Calculated properties

r2SCAN predicts that tetragonal YZn$_{11}$ (I4$_1$/amd) has a reflectivity (450 nm) of 72 %, a reflectivity (550 nm) of 69 %, a reflectivity (633 nm) of 66 % and a reflectivity (650 nm) of 65 %. r2SCAN predicts that tetragonal Mg$_4$Rh (I4/m) has a reflectivity (450 nm) of 67 %, a reflectivity (550 nm) of 57 %, a reflectivity (633 nm) of 56 % and a reflectivity (650 nm) of 56 %. r2SCAN gives hexagonal Mg$_3$Ni$_2$PdIn$_3$ (P$\bar{6}$2m) a reflectivity (450 nm) of 60 %, a reflectivity (550 nm) of 54 %, a reflectivity (633 nm) of 54 % and a reflectivity (650 nm) of 55 %. r2SCAN gives Tb2B2C3 (Cmmm) a reflectivity (450 nm) of 41 %, a reflectivity (550 nm) of 47 %, a reflectivity (633 nm) of 49 % and a reflectivity (650 nm) of 48 %.